GaN7Sc3Y3 (R3m) was studied in PBEsol (remark: doubtful: the gap is so narrow that the bands may be inverted), where its orientationally averaged effective hole mass (harmonic average) equals 0.497 m0. An isolated sheet of GaTe (+4% uniaxial strain in its plane, at right angles to a shortest lattice vector, other dimensions held) was studied in PBEsol+D3 (remark: doubtful: it includes the strain energy of another functional's geometry), where its strain energy per atom equals 10.89 meV per atom. Al5CoMoTi (P4/mmm) (+1.5% uniaxial strain along [100]) was studied in EAM (force field), where its V/N equals 16.2 A^3/atom. Within PBE, BaNbO6PbZr (P4/nmm) (remark: doubtful: it includes the strain energy of another functional's geometry) is found to have a formation energy from the elements of -2.60 eV atom⁻¹. Within LAK, SbVAs2Br2 (P-6m2) is found to have a magnetization M of 0.14 μ_B/atom. Within r²SCAN, Ta5W2C7 (R-3m) (at 2.5 GPa) is found to have a lattice parameter along the a axis of 3.129 angstrom, a unit-cell parameter c of 53.60 angstrom, a ρ of 14.87 g/cm3, a ⟨d_NN⟩ of 2.200 angstrom, a shortest C nearest-neighbour distance of 2.157 angstrom and a longest center-to-vertex distance in the C coordination polyhedron of 2.235 angstrom. LuMn5 (P6/mmm) (on the lattice of LuNi5) was studied in PBEsol, where its calculated bandgap equals 0.00 eV. Within PET-OMat-S (machine-learned potential), Li2TaOsO6 (R3) (-2.4% biaxial strain in the (0001) plane) is found to have a strain energy per atom of 8.335 meV per atom and a direction-averaged in-plane stress σ_ip (positive for tension) of -5.304 GPa. CdHfO3 (Cm) was studied in PBEsol, where its calculated bandgap equals 1.95 eV. Within r²SCAN+rVV10, SbScSe2Te (R3m) (+1.5% uniaxial strain along [1-100]) is found to have a V/N of 27.5 A^3/atom. Within MS2, MgYAuPb (F-43m) (+2% biaxial strain in the (001) plane) is found to have a direction-averaged in-plane stress σ_ip (positive for tension) of 1.698 GPa. Hf2Se3Te (P-3m1) was studied in PBE+D3(BJ), where its formation energy from the elements equals -1.20 eV atom⁻¹.